Computed values

Calculations on the (11-20) surface of SiC in P-6m2 (7.7 Å film) with GGA-PBE yield a surface energy of 1.74 J/m². As measured, SiC (phase not stated) has a mean surface energy of 2.8 J/m² (ceramic).

With DFT-LDA, we obtain for SrAgAs in #194 an energy of formation of -0.83 eV per atom.

With GGA-PBE, we obtain for Zn7Hg2S3Te6 in Cm an energy of formation of -0.44 eV per atom.

With DFT-LDA, we obtain for a two-dimensional (2D) nanosheet of SnBiSbTe$_{4}$ in #160 (2L) a hole mass (harmonic mean over directions) of 0.401 m_e.

With GGA-PBEsol, we obtain for ordered W$_{0.5}$Mo$_{0.5}$N in #156 a density of states within about 0.4 eV of the Fermi level of 0.359 states/eV per atom.

Calculations on ordered CdS$_{0.5}$Se$_{0.5}$ in #156 with HSE06@PBE yield a calculated smallest direct gap of 1.471 eV.

Calculations on Ga5AlP2NAs3 in Pm with PET-MAD-S 1.6 (machine-learned potential) yield a shear modulus (Hill average) of 46.07 GPa, a Young's modulus (Hill average) of 115.7 GPa, a highest zone-centre vibration of the computed cell of 527.7 cm⁻¹, an energy of mixing from Ga5AlP3As3 and Ga5AlN3As3 in the Pm structure of 48.45 meV/atom, a Poisson's ratio (Hill average) of 0.255 and a Vickers hardness (empirical estimate) of 6.957 GPa.

Calculations on ordered Sn$_{0.5}$Ge$_{0.125}$Si$_{0.375}$ in #6 with revTPSS yield a density of states within about 0.4 eV of the Fermi level of 0.116 states/eV per atom.

With GGA-PBE, we obtain for a (010)-oriented ordered W$_{0.25}$Mo$_{0.75}$ surface in #65 (4.5 Å slab) a surface energy of 2.80 J/m².

Calculations on a (001)-oriented Si-III surface (6.7 Å slab, dangling bonds saturated with H) with PBE+rVV10L yield an electron affinity of 3.64 eV.

Calculations on a neutral Hf antisite on the Pt site (Hf$_{Pt}$) in a sheet of HfZrPtS$_{6}$ (periodic cell with 36 atoms) with r²SCAN+rVV10 yield an ionization potential of 6.63 eV.

Calculations on MgZn5O6 in R3 with GGA-PBEsol yield a lattice constant a of 5.609 Å and a lattice constant c of 15.61 Å.